Relaxed structures from a DFT study of a Ge vacancy near the interface of GeO2 on Ge(001)

They can include metastable forms and reference structures, such as a clean host or a free molecule. Learned potentials proposed many of the starting structures, and made any amorphous part.

A periodic cell (Ge123H6O63, charge +1, net moment 1 μB), relaxed in HSE06:
192
Lattice="11.3532 0 0 0 11.3532 0 0.4811 -0.3806 28.5721" pbc="T T T"
O 8.133 2.034 0.021
H 4.283 9.306 0.094
O 4.97 4.867 0.167
O 5.778 0.57 0.581
O 8.548 8.241 0.838
O 3.134 2.837 0.875
H 11.136 5.441 1.051
Ge 7.176 1.358 1.343
Ge 1.987 7.424 1.324
Ge 9.732 9.479 1.345
Ge 1.942 1.654 1.454
Ge 4.25 4.038 1.548
Ge 3.816 9.165 1.527
Ge 10.162 4.375 1.554
Ge 7.42 7.115 1.675
Ge 0.15 8.395 2.697
Ge 3.007 11.18 2.737
Ge 8.565 11.184 2.687
Ge 0.149 2.749 2.772
Ge 2.91 5.632 2.789
Ge 5.877 2.78 2.86
Ge 5.699 8.35 2.883
Ge 8.707 5.597 3.047
Ge 10.041 1.262 4.107
Ge 4.444 1.254 4.19
Ge 1.514 4.186 4.223
Ge 1.485 9.877 4.178
Ge 7.145 9.853 4.202
Ge 7.227 4.168 4.337
Ge 4.365 6.907 4.309
Ge 10.158 7.049 4.308
Ge 2.978 2.714 5.577
Ge 8.679 2.688 5.615
Ge 2.922 8.417 5.605
Ge 8.606 8.449 5.626
Ge 11.426 11.252 5.619
Ge 5.782 5.54 5.743
Ge 0.165 5.587 5.702
Ge 5.809 11.247 5.686
Ge 1.53 1.312 7.016
Ge 10.07 4.144 7.04
Ge 4.357 9.809 7.047
Ge 7.252 1.307 7.061
Ge 4.36 4.104 7.093
Ge 1.569 7.001 7.098
Ge 7.193 7.022 7.096
Ge 10.029 9.837 7.063
Ge 8.657 5.579 8.444
Ge 2.943 11.219 8.449
Ge 8.634 -0.11 8.497
Ge 5.815 2.704 8.47
Ge 11.49 2.748 8.461
Ge 2.967 5.564 8.517
Ge 5.717 8.407 8.548
Ge 11.462 8.406 8.476
Ge 4.373 1.278 9.848
Ge 7.22 4.186 9.832
Ge 10.072 1.333 9.861
Ge 1.559 4.143 9.926
Ge 10.085 6.969 9.912
Ge 1.53 9.797 9.903
Ge 7.21 9.816 9.903
Ge 4.26 6.992 10.044
Ge 8.653 2.785 11.234
Ge 5.739 -0.146 11.286
Ge 11.508 -0.082 11.251
Ge 3.006 2.698 11.296
Ge 5.824 5.573 11.293
Ge 8.655 8.404 11.304
Ge 0.199 5.603 11.381
Ge 2.716 8.369 11.604
Ge 7.186 1.361 12.553
Ge 10.174 9.802 12.641
Ge 1.626 1.235 12.706
Ge 4.428 4.142 12.684
Ge 10.096 4.142 12.697
Ge 7.224 6.98 12.712
Ge 4.348 9.815 12.79
Ge 0.582 8.335 13.78
Ge 8.646 -0.04 13.919
Ge 11.57 2.682 14.034
Ge 2.93 5.635 13.986
Ge 8.712 5.612 14.09
Ge 5.776 8.365 14.148
Ge 5.875 2.745 14.169
Ge 3.025 -0.098 14.275
Ge 10.4 6.975 15.247
Ge 7.332 9.834 15.308
Ge 10.09 1.28 15.357
Ge 1.647 4.12 15.396
Ge 7.316 4.194 15.533
Ge 4.561 1.26 15.633
Ge 4.229 7.011 15.562
Ge 1.63 9.72 15.644
Ge 9.302 8.898 16.38
Ge 10.955 10.756 16.619
Ge 9 2.93 16.793
Ge 11.398 5.307 16.767
Ge 5.64 5.44 16.837
Ge 6.069 -0.224 16.907
Ge 3.356 3.029 16.89
O 10.096 4.219 17.249
Ge 2.988 8.38 17.299
O 4.547 4.202 17.466
H 6.969 0.639 17.793
O 8.63 8.428 17.95
H 0.65 5.776 18.066
O 6.252 6.494 18.111
O 10.977 0.103 18.25
O 8.521 2.215 18.333
O 2.499 2.512 18.337
Ge 4.736 9.733 18.391
O 2.181 7.415 18.617
O 3.977 11.076 19.245
O 10.791 7.356 19.448
O 6.785 3.965 19.547
Ge 9.287 8.25 19.549
O 5.604 8.781 19.606
Ge 6.367 7.216 19.703
O 1.134 9.668 19.707
Ge 8.272 3.066 19.834
Ge 11.109 10.732 19.825
Ge 1.047 7.938 19.865
Ge 2.613 2.961 20.025
O 9.66 4.039 20.193
O 3.882 4.132 20.221
O 7.994 7.408 20.337
O 9.68 9.806 20.253
O 1.134 3.761 20.431
Ge 5.519 4.423 20.687
Ge 3.985 0.232 20.904
O 11.48 0.656 20.908
O 5.62 6.152 20.877
O 2.86 1.551 21.009
O 8.03 1.944 21.139
O 5.596 0.752 21.309
Ge 10.992 3.887 21.308
O 1.329 7.537 21.535
O 3.546 10.226 21.884
Ge 6.574 1.944 22.106
O 5.89 3.554 22.152
O 10.97 5.375 22.164
O 10.705 2.68 22.519
Ge 11.264 1.037 22.595
O 5.694 8.393 22.597
Ge 0.469 6.709 22.832
O 10.122 -0.088 23.221
Ge 4.448 9.499 23.183
O 1.319 0.971 23.622
O 3.376 2.871 23.623
O 10.472 7.53 23.633
O 6.976 1.555 23.735
O 7.719 6.433 23.725
Ge 6.132 7.183 23.806
H 3.89 3.567 24.041
O 4.69 6.161 24.022
O 1.733 6.266 23.954
O 3.258 8.64 24.123
O 5.067 10.834 24.116
Ge 6.581 0.126 24.645
Ge 2.081 2.217 24.579
Ge 9.25 6.722 24.627
Ge 3.211 6.963 24.601
O 7.949 10.401 24.613
Ge 9.562 -0.278 24.871
O 0.928 3.481 24.896
O 10.037 5.25 25.15
O 6.059 8.254 25.194
O 10.459 9.793 25.618
H 9.575 1.016 25.662
O 2.775 1.488 26.002
Ge 11.229 4.295 26.001
O 8.736 7.629 26.044
O 6.42 0.67 26.296
O 3.084 6.764 26.334
O 1.685 10.179 26.519
Ge 7.103 8.02 26.553
O 10.36 3.02 26.837
Ge 11.513 9.449 26.933
O 11.792 7.735 26.989
Ge 2.649 0.146 27.086
O 0.879 5.097 27.197
O 6.401 6.612 27.295
Ge 1.723 6.627 27.45
O 6.89 9.455 27.524
O 4.195 10.78 27.465
Ge 5.931 10.938 27.558
O 8.071 4.323 27.708
Ge 9.333 3.226 28.245
O 1.786 0.663 28.513
Ge 6.921 5.417 28.457
O 10.808 9.918 28.468

A periodic cell (Ge123H6O63), relaxed in HSE06:
192
Lattice="11.3532 0 0 0 11.3532 0 0.4811 -0.3806 28.5721" pbc="T T T"
O 8.138 2.042 0.029
H 4.304 9.317 0.113
O 4.983 4.873 0.18
O 5.789 0.583 0.582
O 3.146 2.844 0.886
O 8.559 8.248 0.852
H 11.143 5.442 1.061
Ge 2.003 7.434 1.341
Ge 7.186 1.365 1.358
Ge 9.744 9.485 1.367
Ge 1.954 1.662 1.475
Ge 3.833 9.177 1.545
Ge 4.261 4.045 1.565
Ge 10.172 4.378 1.578
Ge 7.433 7.126 1.701
Ge 0.164 8.401 2.715
Ge 8.577 11.193 2.706
Ge 0.163 2.755 2.796
Ge 2.926 5.641 2.809
Ge 3.02 11.189 2.758
Ge 5.89 2.789 2.877
Ge 5.711 8.358 2.907
Ge 8.719 5.606 3.071
Ge 10.054 1.265 4.133
Ge 4.457 1.266 4.21
Ge 1.526 4.201 4.245
Ge 1.501 9.878 4.199
Ge 7.159 9.861 4.225
Ge 4.386 6.911 4.337
Ge 10.174 7.057 4.331
Ge 7.239 4.173 4.361
Ge 2.993 2.732 5.594
Ge 8.696 2.698 5.639
Ge 2.936 8.416 5.629
Ge 11.443 11.251 5.642
Ge 0.177 5.598 5.729
Ge 8.621 8.455 5.652
Ge 5.821 11.255 5.705
Ge 5.808 5.55 5.781
Ge 1.544 1.328 7.027
Ge 7.265 1.315 7.08
Ge 4.367 4.121 7.121
Ge 10.079 4.157 7.069
Ge 1.582 7.006 7.132
Ge 7.229 7.028 7.141
Ge 4.375 9.81 7.064
Ge 10.048 9.833 7.094
Ge 2.959 11.237 8.444
Ge 8.648 -0.107 8.512
Ge 5.832 2.721 8.484
Ge 0.157 2.757 8.473
Ge 8.717 5.608 8.514
Ge 11.482 8.406 8.524
Ge 2.958 5.558 8.562
Ge 5.724 8.405 8.575
Ge 4.398 1.278 9.848
Ge 7.228 4.209 9.848
Ge 10.075 1.352 9.865
Ge 1.569 9.821 9.914
Ge 7.232 9.812 9.916
Ge 1.514 4.162 9.981
Ge 10.188 6.944 10.027
Ge 4.243 7.014 10.077
Ge 11.515 -0.067 11.241
Ge 8.667 2.806 11.243
Ge 5.77 -0.127 11.294
Ge 3.006 2.69 11.274
Ge 5.811 5.583 11.304
Ge 8.678 8.396 11.322
Ge 0.401 5.677 11.625
Ge 2.702 8.409 11.652
Ge 7.196 1.39 12.557
Ge 10.173 9.831 12.64
Ge 1.627 1.244 12.707
Ge 4.4 4.141 12.675
Ge 10.123 4.16 12.667
Ge 7.219 6.987 12.72
Ge 4.364 9.85 12.767
Ge 0.587 8.38 13.77
Ge 8.628 -0.038 13.919
Ge 2.774 5.614 13.858
Ge 11.535 2.665 14.029
Ge 8.718 5.61 14.071
Ge 5.746 8.367 14.135
Ge 5.861 2.764 14.155
Ge 3.035 -0.082 14.271
Ge 10.404 6.986 15.217
Ge 7.317 9.82 15.301
Ge 10.066 1.278 15.366
Ge 1.62 4.097 15.384
Ge 7.296 4.22 15.519
Ge 4.137 6.984 15.473
Ge 4.561 1.275 15.631
Ge 1.624 9.749 15.641
Ge 9.303 8.895 16.363
Ge 10.944 10.762 16.622
Ge 11.38 5.312 16.74
Ge 8.976 2.951 16.777
Ge 5.58 5.456 16.783
Ge 6.063 -0.223 16.894
Ge 3.335 3.033 16.869
O 10.074 4.235 17.252
Ge 2.974 8.366 17.259
O 4.512 4.218 17.46
H 6.958 0.621 17.802
O 8.631 8.415 17.935
H 0.641 5.783 18.035
O 6.185 6.52 18.062
O 10.946 0.097 18.265
O 8.513 2.227 18.325
O 2.483 2.505 18.323
Ge 4.718 9.723 18.359
O 2.168 7.422 18.606
O 3.952 11.057 19.231
O 6.769 3.974 19.535
O 10.777 7.34 19.465
Ge 9.269 8.233 19.536
O 5.592 8.789 19.591
Ge 6.337 7.215 19.66
O 1.111 9.662 19.729
Ge 8.256 3.072 19.821
Ge 11.079 10.719 19.831
Ge 1.037 7.93 19.855
Ge 2.593 2.948 20.007
O 9.635 4.049 20.209
O 3.856 4.121 20.222
O 7.967 7.383 20.304
O 9.654 9.785 20.259
O 1.113 3.743 20.428
Ge 5.496 4.427 20.666
O 5.588 6.156 20.842
Ge 3.968 0.221 20.884
O 11.455 0.641 20.917
O 2.841 1.539 20.996
O 8.008 1.947 21.125
O 5.575 0.749 21.3
Ge 10.976 3.881 21.308
O 1.332 7.517 21.525
O 3.539 10.224 21.884
Ge 6.552 1.947 22.089
O 5.871 3.559 22.135
O 10.97 5.36 22.182
O 10.69 2.676 22.523
Ge 11.252 1.034 22.6
O 5.697 8.398 22.602
Ge 0.472 6.703 22.826
O 10.114 -0.088 23.239
Ge 4.445 9.501 23.179
O 1.308 0.972 23.63
O 3.369 2.865 23.623
O 10.477 7.528 23.632
O 6.957 1.559 23.721
O 7.722 6.438 23.728
Ge 6.134 7.187 23.81
H 3.878 3.57 24.033
O 4.692 6.163 24.021
O 1.736 6.266 23.952
O 3.259 8.64 24.122
O 5.062 10.832 24.12
Ge 6.573 0.135 24.643
Ge 2.073 2.218 24.584
Ge 9.255 6.725 24.629
Ge 3.211 6.964 24.602
O 7.942 10.411 24.621
Ge 9.556 -0.272 24.889
O 0.925 3.485 24.903
O 10.036 5.254 25.161
O 6.059 8.25 25.203
O 10.457 9.802 25.635
H 9.566 1.021 25.679
O 2.771 1.495 26.008
Ge 11.232 4.303 26.013
O 8.739 7.639 26.041
O 6.414 0.683 26.293
O 3.089 6.764 26.334
O 1.685 10.194 26.527
Ge 7.108 8.025 26.561
O 10.365 3.03 26.852
Ge 11.517 9.455 26.947
O 0.454 7.743 26.985
Ge 2.652 0.157 27.1
O 0.886 5.108 27.201
O 6.415 6.621 27.313
Ge 1.736 6.636 27.464
O 6.9 9.47 27.518
O 4.2 10.789 27.465
Ge 5.936 10.951 27.562
O 8.085 4.337 27.727
Ge 9.343 3.235 28.268
O 1.796 0.675 28.528
Ge 6.934 5.427 28.483
O 10.817 9.92 28.481

A periodic cell (Ge123H6O63, charge -2), relaxed in HSE06:
192
Lattice="11.3532 0 0 0 11.3532 0 0.4811 -0.3806 28.5721" pbc="T T T"
H 4.32 9.313 0.087
O 5 4.843 0.151
O 5.798 0.558 0.573
O 8.569 8.237 0.822
O 3.155 2.828 0.859
H 11.146 5.427 1.024
Ge 7.2 1.357 1.339
Ge 2.022 7.432 1.317
Ge 9.757 9.471 1.352
Ge 1.968 1.652 1.478
Ge 4.27 4.029 1.548
Ge 3.851 9.174 1.521
Ge 10.184 4.365 1.562
Ge 7.448 7.119 1.693
Ge 0.184 8.388 2.69
Ge 3.039 11.176 2.748
Ge 8.593 11.187 2.681
Ge 0.174 2.749 2.787
Ge 2.933 5.632 2.782
Ge 5.904 2.779 2.855
Ge 5.722 8.354 2.889
Ge 8.737 5.595 3.056
Ge 10.063 1.258 4.117
Ge 4.479 1.252 4.192
Ge 1.541 4.197 4.229
Ge 1.513 9.867 4.184
Ge 7.177 9.856 4.202
Ge 7.251 4.161 4.34
Ge 4.385 6.906 4.312
Ge 10.211 7.041 4.305
Ge 3.01 2.717 5.564
Ge 8.703 2.685 5.628
Ge 2.947 8.413 5.623
Ge 8.66 8.45 5.6
Ge 0.103 11.251 5.622
Ge 5.811 5.54 5.743
Ge 0.195 5.582 5.728
Ge 5.842 11.249 5.69
Ge 1.56 1.326 7.003
Ge 7.278 1.304 7.085
Ge 4.383 4.099 7.088
Ge 10.089 4.129 7.065
Ge 1.597 7 7.128
Ge 7.264 7.021 7.054
Ge 4.395 9.818 7.053
Ge 10.058 9.835 7.067
Ge 2.955 11.239 8.435
Ge 8.669 -0.112 8.518
Ge 0.183 2.74 8.476
Ge 5.835 2.709 8.487
Ge 3.007 5.543 8.527
Ge 8.685 5.593 8.456
Ge 5.808 8.396 8.487
Ge 11.477 8.416 8.495
Ge 4.383 1.291 9.867
Ge 10.113 1.314 9.897
Ge 7.247 4.179 9.854
Ge 10.145 6.915 9.936
Ge 4.353 7.043 9.946
Ge 1.634 9.767 9.891
Ge 7.231 9.82 9.916
Ge 1.502 4.197 9.953
Ge 2.978 2.738 11.29
Ge 8.714 2.812 11.267
Ge 5.808 5.584 11.277
Ge 8.689 8.369 11.297
Ge 0.208 11.2 11.263
Ge 5.732 11.197 11.315
Ge 0.459 5.865 11.512
Ge 2.658 8.114 11.49
Ge 7.19 1.385 12.533
Ge 10.198 4.251 12.614
Ge 1.615 1.249 12.716
Ge 4.293 4.274 12.712
Ge 7.224 6.969 12.719
Ge 4.258 9.719 12.655
Ge 10.265 9.676 12.684
Ge 8.665 -0.075 13.873
Ge 11.55 2.725 14.032
Ge 2.664 5.865 14.002
Ge 0.56 8.081 14.026
Ge 5.8 2.768 14.121
Ge 8.713 5.579 14.089
Ge 5.728 8.371 14.101
Ge 2.997 -0.168 14.221
Ge 10.076 1.262 15.33
Ge 7.292 9.841 15.258
Ge 1.597 4.172 15.445
Ge 7.262 4.179 15.509
Ge 10.234 6.942 15.467
Ge 4.486 1.263 15.586
Ge 4.212 7.016 15.571
Ge 1.57 9.711 15.669
Ge 9.193 8.928 16.466
Ge 10.91 10.749 16.645
Ge 6.023 -0.205 16.839
Ge 8.923 2.869 16.762
Ge 5.614 5.453 16.826
Ge 3.314 3.056 16.866
Ge 11.298 5.24 16.876
O 10.049 4.078 17.345
Ge 2.976 8.411 17.273
O 4.523 4.209 17.483
H 6.915 0.636 17.753
O 6.344 6.416 18.146
O 8.475 8.737 18.098
H 0.553 5.63 18.207
O 10.869 0.105 18.299
O 8.45 2.143 18.325
O 2.513 2.506 18.361
Ge 4.724 9.739 18.352
O 2.138 7.438 18.595
O 4.007 11.092 19.255
O 10.718 7.471 19.376
O 6.769 3.918 19.566
Ge 9.225 8.372 19.613
O 5.569 8.765 19.59
Ge 6.375 7.225 19.687
O 1.128 9.714 19.744
Ge 8.26 3.015 19.807
Ge 0.998 7.979 19.804
Ge 11.094 10.767 19.864
Ge 2.626 2.973 20.026
O 9.648 3.986 20.195
O 3.868 4.168 20.273
O 7.978 7.451 20.391
O 9.711 9.842 20.438
O 1.149 3.758 20.494
Ge 5.522 4.434 20.689
Ge 3.994 0.24 20.901
O 11.509 0.698 20.937
O 5.654 6.157 20.894
O 2.9 1.581 21.038
O 8.034 1.931 21.157
Ge 10.976 3.874 21.308
O 5.602 0.718 21.38
O 1.267 7.537 21.477
O 3.53 10.253 21.907
Ge 6.575 1.952 22.112
O 10.914 5.378 22.144
O 5.886 3.557 22.161
Ge 11.28 1.064 22.62
O 10.707 2.702 22.564
O 5.694 8.419 22.595
Ge 0.44 6.712 22.78
O 10.141 -0.063 23.249
Ge 4.441 9.513 23.184
O 10.46 7.533 23.615
O 1.331 0.994 23.657
O 3.405 2.884 23.652
O 7.71 6.425 23.703
O 6.968 1.572 23.753
Ge 6.123 7.178 23.773
O 1.722 6.269 23.887
O 4.677 6.156 23.968
H 3.903 3.602 24.051
O 3.253 8.635 24.112
O 5.061 10.822 24.158
Ge 6.578 0.136 24.648
Ge 2.099 2.245 24.602
Ge 9.243 6.717 24.603
Ge 3.194 6.951 24.558
O 7.945 10.409 24.594
Ge 9.555 -0.272 24.884
O 0.957 3.52 24.904
O 10.03 5.245 25.127
O 6.048 8.218 25.184
O 10.447 9.794 25.623
H 9.548 1.011 25.692
O 2.786 1.528 26.033
Ge 11.226 4.31 26
O 8.73 7.624 26.017
O 6.434 0.674 26.301
O 3.085 6.712 26.282
Ge 7.098 8 26.543
O 1.674 10.236 26.479
O 10.365 3.024 26.822
O 0.492 7.754 26.916
Ge 11.53 9.459 26.921
Ge 2.657 0.167 27.098
O 0.857 5.125 27.195
O 6.413 6.599 27.302
Ge 1.748 6.635 27.445
O 4.203 10.778 27.431
O 6.903 9.455 27.484
Ge 5.939 10.934 27.558
O 8.103 4.339 27.702
Ge 9.352 3.226 28.252
O 1.802 0.655 28.53
Ge 6.945 5.412 28.48
O 10.836 9.904 28.459
O 8.611 1.655 28.559

A periodic cell (Ge123H6O63, charge -1, net moment 1 μB), relaxed in HSE06:
192
Lattice="11.3532 0 0 0 11.3532 0 0.4811 -0.3806 28.5721" pbc="T T T"
O 8.137 2.038 0.003
H 4.315 9.316 0.096
O 4.997 4.856 0.162
O 5.797 0.568 0.573
O 8.568 8.242 0.833
O 3.155 2.834 0.869
H 11.149 5.431 1.039
Ge 7.197 1.36 1.344
Ge 2.017 7.433 1.323
Ge 9.755 9.477 1.356
Ge 1.966 1.655 1.475
Ge 3.847 9.175 1.529
Ge 4.27 4.035 1.553
Ge 10.182 4.37 1.567
Ge 7.445 7.122 1.693
Ge 0.179 8.393 2.698
Ge 8.589 11.189 2.689
Ge 0.172 2.75 2.789
Ge 2.933 5.635 2.79
Ge 3.034 11.181 2.75
Ge 5.901 2.782 2.862
Ge 5.721 8.355 2.894
Ge 8.733 5.599 3.06
Ge 10.063 1.26 4.121
Ge 4.473 1.257 4.198
Ge 1.538 4.197 4.233
Ge 1.511 9.871 4.188
Ge 7.173 9.857 4.21
Ge 7.249 4.165 4.346
Ge 4.387 6.907 4.319
Ge 10.199 7.047 4.313
Ge 3.005 2.721 5.576
Ge 8.704 2.69 5.629
Ge 2.944 8.413 5.622
Ge 8.648 8.451 5.62
Ge 0.1 11.249 5.628
Ge 0.192 5.588 5.725
Ge 5.836 11.249 5.694
Ge 5.81 5.543 5.755
Ge 1.556 1.323 7.013
Ge 7.277 1.308 7.077
Ge 4.377 4.108 7.101
Ge 10.091 4.14 7.062
Ge 1.594 7.001 7.128
Ge 7.249 7.022 7.085
Ge 4.387 9.812 7.054
Ge 10.059 9.832 7.077
Ge 2.957 11.23 8.441
Ge 8.665 -0.11 8.51
Ge 0.177 2.749 8.473
Ge 5.836 2.712 8.48
Ge 2.986 5.547 8.544
Ge 8.701 5.599 8.471
Ge 5.773 8.397 8.52
Ge 11.48 8.405 8.508
Ge 7.249 4.187 9.841
Ge 4.39 1.284 9.852
Ge 10.102 1.33 9.876
Ge 1.602 9.782 9.907
Ge 7.231 9.818 9.906
Ge 1.506 4.186 9.971
Ge 10.158 6.924 9.973
Ge 4.316 7.021 10.002
Ge 0.189 -0.113 11.252
Ge 5.754 -0.14 11.299
Ge 2.995 2.716 11.278
Ge 8.698 2.805 11.251
Ge 5.827 5.577 11.281
Ge 8.682 8.386 11.299
Ge 0.426 5.793 11.575
Ge 2.697 8.241 11.579
Ge 7.197 1.387 12.538
Ge 10.165 4.209 12.626
Ge 1.626 1.246 12.706
Ge 4.374 4.192 12.684
Ge 7.228 6.981 12.712
Ge 4.316 9.785 12.703
Ge 10.204 9.768 12.658
Ge 8.647 -0.044 13.896
Ge 2.79 5.72 13.927
Ge 0.532 8.265 13.896
Ge 11.551 2.702 14.019
Ge 5.844 2.758 14.137
Ge 8.718 5.593 14.073
Ge 5.75 8.376 14.111
Ge 3.02 -0.127 14.24
Ge 10.083 1.276 15.342
Ge 10.307 6.969 15.349
Ge 7.309 9.839 15.275
Ge 1.621 4.142 15.397
Ge 7.287 4.198 15.509
Ge 4.201 7.008 15.526
Ge 4.527 1.268 15.602
Ge 1.596 9.74 15.654
Ge 9.245 8.922 16.424
Ge 10.929 10.763 16.639
Ge 8.961 2.914 16.764
Ge 11.352 5.283 16.799
Ge 5.614 5.457 16.807
Ge 6.045 -0.212 16.866
Ge 3.332 3.05 16.861
O 10.082 4.154 17.291
Ge 2.977 8.392 17.257
O 4.527 4.217 17.465
H 6.938 0.633 17.775
O 8.534 8.639 18.038
H 0.616 5.701 18.114
O 6.296 6.46 18.11
O 10.889 0.106 18.289
O 8.489 2.188 18.317
O 2.505 2.513 18.337
Ge 4.725 9.729 18.352
O 2.157 7.429 18.59
O 3.982 11.073 19.239
O 10.745 7.419 19.388
O 6.775 3.944 19.546
Ge 9.249 8.321 19.582
O 5.58 8.773 19.588
Ge 6.367 7.222 19.678
O 1.127 9.692 19.714
Ge 8.265 3.044 19.808
Ge 1.016 7.959 19.811
Ge 11.096 10.748 19.852
Ge 2.619 2.967 20.011
O 9.65 4.017 20.193
O 3.868 4.156 20.242
O 7.981 7.425 20.356
O 9.704 9.814 20.383
O 1.139 3.753 20.457
Ge 5.516 4.431 20.675
Ge 3.99 0.232 20.887
O 11.51 0.67 20.931
O 5.633 6.156 20.871
O 2.89 1.57 21.014
O 8.03 1.938 21.135
O 5.601 0.726 21.335
Ge 10.982 3.879 21.303
O 1.289 7.533 21.485
O 3.538 10.243 21.893
Ge 6.572 1.946 22.095
O 5.883 3.553 22.142
O 10.941 5.372 22.155
O 10.705 2.69 22.539
Ge 11.279 1.053 22.611
O 5.699 8.412 22.594
Ge 0.455 6.713 22.792
O 10.139 -0.073 23.242
Ge 4.446 9.51 23.178
O 1.331 0.99 23.645
O 3.395 2.883 23.64
O 10.469 7.533 23.617
O 6.969 1.565 23.732
O 7.717 6.432 23.71
Ge 6.13 7.184 23.786
O 1.731 6.273 23.905
H 3.9 3.594 24.044
O 4.686 6.161 23.986
O 3.259 8.64 24.112
O 5.066 10.829 24.137
Ge 6.581 0.137 24.642
Ge 2.095 2.24 24.595
Ge 9.25 6.722 24.61
Ge 3.204 6.959 24.571
O 7.949 10.411 24.6
Ge 9.56 -0.27 24.882
O 0.945 3.508 24.9
O 10.035 5.252 25.139
O 6.055 8.233 25.189
O 10.451 9.798 25.628
H 9.56 1.018 25.681
O 2.784 1.521 26.024
Ge 11.23 4.309 26.003
O 8.736 7.63 26.024
O 6.43 0.679 26.293
O 3.088 6.734 26.298
Ge 7.105 8.012 26.548
O 1.68 10.224 26.493
O 10.368 3.028 26.832
O 0.48 7.752 26.944
Ge 11.528 9.46 26.93
Ge 2.659 0.165 27.096
O 0.872 5.119 27.196
O 6.417 6.609 27.304
Ge 1.746 6.637 27.449
O 4.205 10.783 27.441
O 6.905 9.462 27.495
Ge 5.941 10.942 27.555
O 8.099 4.338 27.71
Ge 9.351 3.23 28.256
O 1.804 0.662 28.528
Ge 6.943 5.419 28.478
O 10.833 9.912 28.468
